First-principles data

Formula  Space group  System  Theory  Remark  Result
C  Fd-3m, No. 227  Mg at a substitutional site adjacent to O at a substitutional site (MgC–OC), charge 0, spin 1, about Cs symmetry, nucleus: C with 3 C at 1.49 to 1.50 Å and 1 Mg at 2.43 Å, with the most spin  DD-PBE0 on HSE06 geometries  the ground state is unsure  isotropic ¹³C hyperfine coupling a 66.9 MHz; axial ¹³C hyperfine coupling b (A∥ = a + 2b) 38.1 MHz; net spin on the atom (in its Voronoi cell) 0.644 electrons
4H-SiC  -  C-on-Si antisite adjacent to a C interstitial ($\mathrm{C_{Si}}$–$\mathrm{C_{i}}$), 4H polytype, charge -1, spin 1/2, on the quasi-cubic site of Si, about Cs symmetry, nucleus: C with 3 C at 1.43 to 1.58 Å, part of the defect, 1.43 Å from the atom with the most spin  DFT-HSE06  -  isotropic ¹³C hyperfine coupling a -19.2 MHz; axial ¹³C hyperfine coupling b (A∥ = a + 2b) -1.05 MHz; net spin on the atom (in its Voronoi cell) -0.007 electrons; net s spin on the atom (in its PAW sphere) -0.003 electrons; net p spin on the atom (in its PAW sphere) -0.014 electrons